compound & case & theory & remark & result \\
\hline
A-La2O3 & N-on-O substitution paired with a N-on-O substitution, in its lowest form at each charge & DD-r2SCAN & not checked against measurements & E(3+/2+) - E_VBM 2.79 eV; pressure dependence of the (+3/+2) level above EV, d(ET − EV)/dP 10 meV/GPa; pressure coefficient of the (+3/+2) transition level relative to the conduction band, as depth below the CBM -7 meV/GPa \\
O on S's site in free-standing monolayer SnS (puckered) & - & r2SCAN+rVV10 + SOC & one charge is never the lowest in HSE06 (negative U); such values missed their lab check & E(1+/0) - E_VBM -0.53 eV; E_CBM - E(1+/0) 2.31 eV; vacuum-referenced (+1/0) charge transition level -5.49 eV; E(0/1-) - E_VBM 2.04 eV; E_CBM - E(0/1-) -0.26 eV; vacuum-referenced (0/-1) charge transition level -2.92 eV \\